| Compound | System | Theory | Remark | Result |
|---|---|---|---|---|
| HfSe2/Ga2Se3 heterobilayer with polar α-In2Se3-type Ga2Se3 | cells: 1×1 on 1×1, strained to fit: polar layer, polar-layer dipole: away from HfSe2, contact side: sixfold (CN = 6) | HSE06 on r²SCAN+rVV10 geometries | not checked against measurements | zone-center VBM energy with the top-side vacuum level set to zero -6.106 eV; layer-projected weight of the valence band maximum (VBM) on layer 1 from the bottom 0.00 %; layer-projected weight of the valence band maximum (VBM) on layer 2 from the bottom 100 %; CB edge position (M point) vs. top vacuum level -4.874 eV; wavefunction weight on layer 1 from the bottom at the conduction band edge E_c 12 %; wavefunction weight on layer 2 from the bottom at the conduction band edge E_c 88 % |
| 3R-stacked bilayer MoS2 (AbA BcB) | strain: +2% biaxial, stacking order: bottom → top, anions: uppercase | r²SCAN+rVV10 | not checked against measurements | zone-center VBM energy with the top-side vacuum level set to zero -5.615 eV; layer-projected weight of the valence band maximum (VBM) on layer 1 from the bottom 46 %; layer-projected weight of the valence band maximum (VBM) on layer 2 from the bottom 54 %; K-point conduction-band minimum (CBM) measured from the upper-surface vacuum level -4.772 eV; wavefunction weight on layer 1 from the bottom at the conduction band edge E_c 100 %; wavefunction weight on layer 2 from the bottom at the conduction band edge E_c 0.00 % |
| MoS2/WS2/MoS2 van der Waals heterostructure with the bottom-to-top stacking sequence AbA/BcB/CbC | bottom-up stacking notation, uppercase anions, strained into a commensurate 1×1 cell | LDA | not checked against measurements | valence band edge referenced to the upper vacuum level -5.448 eV; conduction band minimum relative to the top vacuum level -4.481 eV |
| WSSe-on-WSe2 bilayer in metal-over-metal AbA CbC stacking (Se-W-S, Se facing WSe2) | bottom-up stacking notation, uppercase anions, strained into a commensurate 1×1 cell | r²SCAN+rVV10 | not checked against measurements | zone-center VBM energy with the top-side vacuum level set to zero -5.855 eV; layer-projected weight of the valence band maximum (VBM) on layer 1 from the bottom 18 %; layer-projected weight of the valence band maximum (VBM) on layer 2 from the bottom 82 %; K-point conduction-band minimum (CBM) measured from the upper-surface vacuum level -4.349 eV; wavefunction weight on layer 1 from the bottom at the conduction band edge E_c 0.00 %; wavefunction weight on layer 2 from the bottom at the conduction band edge E_c 100 % |
| MoS2/Ga2S3 heterobilayer with polar α-In2Se3-type Ga2S3 | 2×2/√3×√3 interface, twist θ = 30°, polar sheet strained to commensurability, its P away from MoS2, contact on its CN = 6 side | HSE06 on r²SCAN+rVV10 geometries | not checked against measurements | valence band maximum relative to the vacuum above (at K in the supercell's folded zone) -6.387 eV; layer-projected weight of the valence band maximum (VBM) on layer 1 from the bottom 0.00 %; layer-projected weight of the valence band maximum (VBM) on layer 2 from the bottom 100 %; energy of the conduction band bottom at the supercell zone center relative to the top-side vacuum -5.019 eV; wavefunction weight on layer 1 from the bottom at the conduction band edge E_c 98 %; wavefunction weight on layer 2 from the bottom at the conduction band edge E_c 2 % |
| 5-layer stack of GaSe in AbbA BccB AbbA BccB AbbA stacking | stacking order: bottom → top, anions: uppercase | LDA | not checked against measurements | valence band edge referenced to the upper vacuum level -5.249 eV; conduction band minimum relative to the top vacuum level -4.145 eV |
| 5-layer stack of BN in Ab Ca Ab Bc Ca stacking | stacking order: bottom → top, anions: uppercase | optB86b-vdW | not checked against measurements | valence band edge referenced to the upper vacuum level -5.624 eV; conduction band minimum relative to the top vacuum level -1.547 eV |
| WSSe-on-MoSe2 heterobilayer in AbA CaC registry (Se-W-S with Se at the interface) | bottom-up stacking notation, uppercase anions, strained into a commensurate 1×1 cell | rev-vdW-DF2 with spin-orbit coupling | not checked against measurements | vacuum-aligned VBM at K (upper-side vacuum) -5.829 eV; layer-projected weight of the valence band maximum (VBM) on layer 1 from the bottom 0.00 %; layer-projected weight of the valence band maximum (VBM) on layer 2 from the bottom 100 %; CBM energy at 0.55 of the distance from Γ to K, referenced to the top-surface vacuum level -4.713 eV; wavefunction weight on layer 1 from the bottom at the conduction band edge E_c 72 %; wavefunction weight on layer 2 from the bottom at the conduction band edge E_c 28 % |